Computed values

rhombohedral Ga$_2$In$_2$Sc$_3$N$_7$ in No. 160, Si$_\text{N}$ (site 3 of 7), 14.3% Si
functional: r²SCAN+D3(BJ)
calculated energy of the lowest unoccupied state relative to the highest occupied state: 0.000 eV

α-PbO2 in Pbcn, Bi substituting for Pb, 1 in 8
functional: HSE06
calculated energy of the lowest unoccupied state relative to the highest occupied state: 0.000 eV

SnGe5 in P1, neutral Ge vacancy (site 9 of 10), 36-atom cell
functional: optB88-vdW
calculated energy of the lowest unoccupied state relative to the highest occupied state: 0.000 eV

monoclinic ordered InP$_{0.75}$As$_{0.125}$Sb$_{0.125}$ in No. 6, neutral As$_\text{i}$, 32-atom cell
functional: GAM
calculated energy of the lowest unoccupied state relative to the highest occupied state: 0.000 eV